Calculated properties

We ran r2SCAN+rVV10 on a shorted capacitor of polar (Pca21) Hf0.5Zr0.5O2 (001) between Mo(110) electrodes (8 cation planes thick, ordered alloy, bcc Mo strained to fit the film, abrupt single-domain model, polarization counted from cubic fluorite, with 1/2 H added for each outermost cation at its top interface, polarized toward the top interface) (remark: the same calculation in HSE06 missed its lab check) and found that its E$_C$ − E$_F$ at the interface that the polarisation points away from is 1.70 eV, its electron Schottky barrier height with polarization pointing toward the interface is 1.82 eV, its p-type Schottky barrier with polarisation pointing away from the interface is 2.91 eV and its φ$_{Bp}$ at the interface where P points from the film into the electrode is 2.79 eV.
When the electron-attachment-induced fragmentation of vapor-phase TaO$_2$I into TaO$_2$⁻ and neutral I is calculated with ωB97M-V//ωB97X-D3(BJ) (remark: not checked against measurements), the thermochemical reaction threshold ΔE(0 K) is 0.87 eV.
When $\mathrm{V_{Si}}$–$\mathrm{Sn_{Si}}$ in silicon (Si) (charge -1, spin 1/2, about C2h symmetry, nucleus: Si with 3 Si at 2.34 to 2.40 Å and 1 Sn at 2.81 Å, 3.8 Å from the atom with the most spin, mean of 2 alike) is calculated with PBEsol on HSE06 geometries (remark: sensitive to the k-mesh; rough, as it's sensitive to the k-mesh; the isotropic part lacks core polarization), the ²⁹Si Fermi contact term is 24.5 MHz and the ²⁹Si anisotropic hyperfine parameter b (with A∥ = a + 2b) is 1.75 MHz.
We ran PBEsol (partly with r2SCAN force constants) + T-matrix and Boltzmann transport on the B vacancy in cubic boron arsenide (charge -3, no free-carrier scattering, 1e20 defects/cm³) (remark: the same calculation in r2SCAN missed its lab check on dopants that give free carriers; from a small supercell, whose images affect the defect strongly; a lower structure may have been missed; this charge state may not be the stable one) and found that its reduction in lattice thermal conductivity at 300 K is 91 % and its defect contribution to the thermal resistivity at 300 K is 8.2 m K/kW.